Calculated properties

* Sr2Bi2Se5 (#164): the study of doping limits (r²SCAN+rVV10, against HSE06's band edges) n-type doping limit (E_CBM − EF) 0.13 eV, p-type Fermi level limit above Ev 0.48 eV
* smithsonite (zinc carbonate) (#167): the study of doping limits (r²SCAN, against HSE06's band edges) n-type doping limit (E_CBM − EF) 1.74 eV, p-type Fermi level limit above Ev 0.73 eV
* magnesium indium oxide (#74): the study of doping limits (r²SCAN, against HSE06's band edges) n-type doping limit (E_CBM − EF) -0.70 eV, p-type Fermi level limit above Ev 2.04 eV, doping limit (lesser of n-type and p-type) -0.70 eV
* Al5As3Se3 (#25): the study of doping limits (r²SCAN+rVV10, against HSE06's band edges) n-type doping limit (E_CBM − EF) 0.01 eV, p-type Fermi level limit above Ev 0.18 eV
* LiGe3P3 (Pmc21): the study of doping limits (r²SCAN, against HSE06's band edges) n-type doping limit (E_CBM − EF) 0.27 eV, p-type Fermi level limit above Ev 0.54 eV
* HfSe2Cl2 (#12): the study of doping limits (r²SCAN+rVV10, against HSE06's band edges) n-type doping limit (E_CBM − EF) -0.02 eV, p-type Fermi level limit above Ev -0.67 eV
* In3AsP2 (#9): the study of doping limits (r²SCAN+rVV10, against HSE06's band edges) n-type doping limit (E_CBM − EF) -0.929 eV, p-type Fermi level limit above Ev -0.56 eV
* monoclinic thulium carbodiimide: the study of doping limits (r²SCAN+rVV10, against HSE06's band edges) n-type doping limit (E_CBM − EF) -0.09 eV, p-type Fermi level limit above Ev 0.87 eV
* barium diselenide (#15): the study of doping limits (r²SCAN+rVV10, against HSE06's band edges) n-type doping limit (E_CBM − EF) 0.15 eV, p-type Fermi level limit above Ev -0.35 eV
* zinc-blende beryllium sulfide: the study of doping limits (r²SCAN, against HSE06's band edges) n-type doping limit (E_CBM − EF) 0.09 eV
* Tl9SmTe6 (#87): the study of doping limits (r²SCAN+rVV10, against HSE06's band edges) n-type doping limit (E_CBM − EF) 0.25 eV, p-type Fermi level limit above Ev -0.43 eV
* ordered Mg0.5Cd0.5SnAs2 (#82): the study of doping limits (r²SCAN+rVV10, against HSE06's band edges) n-type doping limit (E_CBM − EF) -0.45 eV, p-type Fermi level limit above Ev 0.24 eV, larger of the n-type and p-type doping limits 0.24 eV
* Cu2HgSnTe2Se2 (#5): the study of doping limits (r²SCAN+rVV10, against HSE06's band edges) n-type doping limit (E_CBM − EF) -0.02 eV, p-type Fermi level limit above Ev -0.05 eV
* CaCd2P2 (#164): the study of doping limits (r²SCAN, against HSE06's band edges) n-type doping limit (E_CBM − EF) 0.32 eV, p-type Fermi level limit above Ev -0.52 eV
* orthorhombic Sr2Ge (Pnma): the study of doping limits (r²SCAN, against HSE06's band edges) n-type doping limit (E_CBM − EF) -0.612 eV, p-type Fermi level limit above Ev -0.29 eV
* ordered Mg0.25Cd0.5Zn0.25Te (#82): the study of doping limits (r²SCAN, against HSE06's band edges) n-type doping limit (E_CBM − EF) -0.05 eV, p-type Fermi level limit above Ev -0.07 eV, larger of the n-type and p-type doping limits -0.05 eV
* Sc2Ti2O7 (C2/m): the study of doping limits (r²SCAN, against HSE06's band edges) n-type doping limit (E_CBM − EF) 0.30 eV, p-type Fermi level limit above Ev 2.16 eV, doping limit (lesser of n-type and p-type) 0.30 eV
* beryllium diphosphide (#15): the study of doping limits (r²SCAN, against HSE06's band edges) n-type doping limit (E_CBM − EF) -0.92 eV, p-type Fermi level limit above Ev -0.67 eV
* Y2Si3O3N4 (#113): the study of doping limits (r²SCAN, against HSE06's band edges) n-type doping limit (E_CBM − EF) 1.18 eV, p-type Fermi level limit above Ev 1.95 eV
* CuInSnSe4 (#82): the study of doping limits (r²SCAN+rVV10, against HSE06's band edges) n-type doping limit (E_CBM − EF) 0.26 eV, p-type Fermi level limit above Ev 0.32 eV, doping limit (lesser of n-type and p-type) 0.26 eV
* NaAlSe2 (#140): the study of doping limits (r²SCAN, against HSE06's band edges) n-type doping limit (E_CBM − EF) 1.39 eV
* copper zinc silicon sulfide (#7): the study of doping limits (r²SCAN, against HSE06's band edges) n-type doping limit (E_CBM − EF) 1.67 eV, p-type Fermi level limit above Ev 0.32 eV, larger of the n-type and p-type doping limits 1.67 eV
* CuIn2Se3Br (P1): the study of doping limits (r²SCAN, against HSE06's band edges) n-type doping limit (E_CBM − EF) 0.57 eV, p-type Fermi level limit above Ev 0.17 eV
* KGe2N3 (#36): the study of doping limits (r²SCAN, against HSE06's band edges) n-type doping limit (E_CBM − EF) 0.15 eV, p-type Fermi level limit above Ev 0.72 eV, larger of the n-type and p-type doping limits 0.72 eV
* pseudobrookite Ga2TiO5: the study of doping limits (r²SCAN, against HSE06's band edges) n-type doping limit (E_CBM − EF) 0.64 eV, p-type Fermi level limit above Ev 2.46 eV
* calcium gallogermanate (#5): the study of doping limits (r²SCAN, against HSE06's band edges) n-type doping limit (E_CBM − EF) 0.95 eV, p-type Fermi level limit above Ev 2.59 eV
* Cu2SiO3 (#36): the study of doping limits (r²SCAN, against HSE06's band edges) n-type doping limit (E_CBM − EF) 1.658 eV, p-type Fermi level limit above Ev -0.93 eV
* ordered GaAs0.875P0.125 (#216): the study of doping limits (r²SCAN, against HSE06's band edges) n-type doping limit (E_CBM − EF) -0.23 eV, p-type Fermi level limit above Ev -0.79 eV, doping limit (lesser of n-type and p-type) -0.79 eV
* Ag2InGaTe4 (I-4): the study of doping limits (r²SCAN, against HSE06's band edges) n-type doping limit (E_CBM − EF) 0.13 eV, p-type Fermi level limit above Ev -0.15 eV
* Cu2BeSiTe4 (#121): the study of doping limits (r²SCAN, against HSE06's band edges) n-type doping limit (E_CBM − EF) 0.69 eV, p-type Fermi level limit above Ev -0.25 eV, doping limit (lesser of n-type and p-type) -0.25 eV
* monoclinic nickel diphosphide: the study of doping limits (r²SCAN, against HSE06's band edges) n-type doping limit (E_CBM − EF) -1.16 eV, p-type Fermi level limit above Ev -0.78 eV, doping limit (lesser of n-type and p-type) -1.16 eV
* Sc2ZrO5 (#36): the study of doping limits (r²SCAN, against HSE06's band edges) n-type doping limit (E_CBM − EF) 1.14 eV, p-type Fermi level limit above Ev 2.38 eV